Computed values

crystal; space group; system; theory; remark; result; measured
Mg3N2; P-3m1; -; HSE06; -; calculated band gap 2.84 eV; Mg3N2 (anti-bixbyite, Ia-3): band gap 2.8 eV
PbH₃BrClF; Pnma; at a pressure of 2 GPa; WC; -; electron effective mass m* 1.14 m₀; -
AgMoSr₂O₆; C2/m; lattice parameters set to Ba₂MoAgO₆ values; r²SCAN; -; "nearest-neighbor distance averaged over all atoms 2.088 angstrom; average nearest-neighbor distance at the 12-coordinate Sr site 2.969 angstrom"; -
Al₆Ga₂Ir; P6̄2m; -; HSE06; without LO-TO splitting; highest-frequency Γ mode without LO–TO splitting 335 cm⁻¹; -